[PBE] AlNb₄C₃ MAX phase, -1.5% biaxial strain in the (11-20) plane: density of states N(E) averaged over approximately E_F ± 0.4 eV = 0.295 states/eV per atom, strain energy = 8.434 meV/atom, direction-averaged in-plane stress σ_ip (positive for tension) = -6.879 GPa
[PET-MAD-S 1.6 (machine-learned potential)] cubic SnSe₂O₆ (space group Pa-3, #205): average volume per atom = 15.4 Å³/atom
[LDA] Ti3CuAl2 (space group P2/m), +6.75% shear strain between [001] and [010]: density of states N(E) averaged over approximately E_F ± 0.4 eV = 0.932 states/eV per atom, strain energy = 13.98 meV/atom, shearing stress (τ) = 4.515 GPa
[LAK] rhombohedral NbHfCN (space group R3m, #160) (remark: doubtful: it includes the strain energy of another functional's geometry): heat of formation = -1.11 eV/atom
[HSE06@PBE] InTe, sheet: computed direct gap E_g,dir = 1.968 eV
[LDA] rhombohedral ordered ScIn₀.₅Ga₀.₅O₃ (space group R3, #146) (remark: doubtful): hole effective mass m_h* harmonically averaged over directions = 2.101 mₑ
[PBE] RhFe (space group Pm-3m), on the lattice of CoFe: net spin moment = 1.60 Bohr magnetons per atom; vs lab value: unstrained RhFe (CsCl-type, Pm-3m): saturation moment per atom = 1.85 μB (polycrystal, 52.0 at.% Rh; high-temperature ferromagnetic phase, extrapolated to 0 K, magnetization)
[PBE] NbTa3O8 (space group Immm), on the lattice of NbV3O8: computed E_g = 0.00 eV
[PET-OMAD-S (machine-learned potential)] tetragonal Au₂NiO₄ (space group I4₁/a, #88): average volume per atom = 11.6 Å³/atom
[PBE] tetragonal ordered Ge₀.₅Si₀.₅O₂ (space group I-4, #82): heat of formation = -2.09 eV/atom
[PBE] rhombohedral Al₇P₂As₅ (space group R3m, #160), +1% biaxial strain in the (0001) plane, other dimensions held: computed E_g = 1.48 eV
[PBE+D3(BJ)] monoclinic AlPS₂Te₂ (space group C2, #5), +3% biaxial strain in the (001) plane, other dimensions held: average nearest-neighbour interatomic distance = 2.251 angstrom, shortest center-to-vertex distance in the Te coordination polyhedron = 2.473 angstrom, maximum distance from Te to its first-shell neighbors = 2.619 angstrom
[PBE] hexagonal Hg₁₃Au₆Ni₃Sr₄ (space group P-6m2, #187): net spin moment = 0.00 Bohr magnetons per atom
[HSE06@PBE] trigonal AlBNP (space group P3m1, #156): computed E_g = 2.06 eV
[MACE-MPA-0 (machine-learned potential)] cubic Mo₂KS₆ (space group Fd-3m, #227): heat of formation = -0.39 eV/atom
[LDA] rhombohedral ordered Mg₀.₄Zn₀.₆O (space group R-3m, #166), +2% uniaxial strain along [11-20]: computed direct gap E_g,dir = 1.680 eV; vs lab value: Mg0.4Zn0.6O (alloy, wurtzite, P63mc): optical gap = 4.35 eV (film, 298 K, approximate, excitonic absorption edge, barrier layers, optical transmittance)